Calculated properties

Task: estimate the r²SCAN result for an In atom (neighbours O at 2.09, 2.17, 2.20, 2.23 and 2.56 Å; nearest metal Ga at 2.95 Å; 1.97 Å from the defect) at an O vacancy (charge +1; the missing O was bonded to 2 In and 1 Ga; nearest metals In at 2.0 Å, Ga at 2.0 Å, In at 2.7 Å, Ga at 2.9 Å and Zn at 3.3 Å) in amorphous InGaZnO4 of low density (5.53 g/cm³) (remark: a learned potential made the glass; this form is never the stable one in HSE06).
Answer: spin-up minus spin-down s-electron count in the atomic PAW sphere 0.049 electrons, l = 1 projected spin population in the atom's PAW augmentation sphere 0.057 electrons and atomic d spin population ρ_d within the PAW radius 0.014 electrons

Q: What does RPBE//r²SCAN+rVV10 give for S adsorbed on clean Mo(100), coverage 5.1 nm⁻² (A = 0.79 nm² per surface cell) (remark: r2SCAN+rVV10 missed its lab check on level shifts; r2SCAN+rVV10's magnetism here may be an artefact)?
A: The φ is 3.88 eV and the modification-induced work function change, ΔΦ is -0.02 eV.

Q: What does r²SCAN+rVV10 give for a gain peak (mostly the antisymmetric C-H stretch of CH3 bonded to O) in the infrared difference spectrum (after less before, reacting groups only, field normal to the surface, 20 cm-1 line width) of the step O-H* + SiPh(OMe)3 → O-SiPh(OMe)2* + MeOH on low-cristobalite SiO2(101) (single-silanol coverage: 4.9 nm⁻²) (A_cell = 1.6 nm²) (remark: such values missed their lab check in r2SCAN+rVV10; the product may have lower forms)?
A: The harmonic frequency is 3098 cm⁻¹.

Task: estimate the PBEsol result for the band of the symmetric B-H stretch of BH2 bonded to two Ge (one mode per cell) at the reacting site after the step BH3(g) + H* → BH2* + H2(g) (at a surface Ge atom next to Ge) on Si(001)-2x1 with a chemisorbed H layer (A_cell = 2.4 nm²) (remark: the product may have lower forms).
Answer: d_avg of the bonds involved in the stretching mode 1.211 angstrom

Q: What does transition-state theory on r²SCAN+rVV10 give for the reaction [C4H11N]* + MoO2Cl2 → [C4H11N]·MoO2Cl2 at a full inhibitor layer of butylamine (bound by BuNH2 → C4H11N*; 1.7 per nm²), less one molecule per cell, on a-Si3N4 with 4.3 NH2/nm² and 4.3 NH/nm² (in-plane cell area 1.16 nm², pressure of the gas 10 Pa) (remark: not checked against measurements; its edge-sharing tetrahedra may be unusually reactive; one patch of a glass that a learned potential made; the reference layer relaxed to a lower form; the slab has a lower form; with estimated vibrations)?
A: The log10(ν / s⁻¹) of the reaction out of the adsorbed state at 400 °C is 13.2 and the decadic logarithm of the rate coefficient in s⁻¹ for reaction out of the adsorbed state at 400 °C is -2.5.

Q: What does RPBE//rev-vdW-DF2 give for the reaction IrCp(CO)2* + O* → IrCp(CO)* + CO2* on Ir(211) (remark: a pose with a barely broken bond is lower; a lower path, on which other bonds change too, may exist; only an estimate, as no saddle converged)?
A: The barrier height from the separately adsorbed reactants is 1.92 eV.

Q: What does harmonic transition-state theory on optB88-vdW//rev-vdW-DF2 give for the reaction cymene* → cyclo[C(CH(CH2)(CH3))CHCHC(CH3)CHCH]* + H* on Ru(10-15) (cymene: p-cymene) (remark: the same calculation in rev-vdW-DF2 missed its lab check on barriers)?
A: The log10 k_f(200 °C) in s⁻¹ is 9.3, the log10 k_f(300 °C) in s⁻¹ is 10.0, the log10 k_f(400 °C) in s⁻¹ is 10.5, the log10 of the reverse rate constant in s⁻¹ at 300 °C, per site at unit coverages is 5.6 and the log10 of the reactive sticking coefficient at 300 °C is 0.0.

Task: estimate the harmonic transition-state theory on optB88-vdW//rev-vdW-DF2 result for splitting of chemisorbed SiFI into adsorbed SiI and a fluorine adatom on Si-terminated C54-type TiSi2(111) (remark: the same calculation in rev-vdW-DF2 missed its lab check on barriers).
Answer: log10 k_f(200 °C) in s⁻¹ 4.1, log10 k_f(300 °C) in s⁻¹ 5.6, log10 k_f(400 °C) in s⁻¹ 6.6 and log10 of the reverse rate constant in s⁻¹ at 300 °C, per site at unit coverages 8.3

Q: What does r²SCAN on HSE06 geometries give for Mn on Hf's site in monoclinic HfO2 [P21/c] (charge -1, spin 2, about C1 symmetry, nucleus: O with 1 Mn at 1.88 Å and 2 Hf at 2.05 to 2.12 Å, 1.88 Å from the atom with the most spin) (remark: in a test radical the isotropic part was over 25% off the all-electron value)?
A: The isotropic ¹⁷O HFCC is -0.16 MHz and the anisotropic ¹⁷O hyperfine coupling constant b (A∥ = a + 2b) is 2.26 MHz.

Q: What does r²SCAN-D4//ωB97X-D3(BJ) give for the gas-phase ion-pair formation e⁻ + RhCp(CO)(OH2) → RhCp(CO)⁻ + H2O⁺ + e⁻ (remark: not checked against measurements)?
A: The 0 K thermochemical limit for the reaction is 11.54 eV.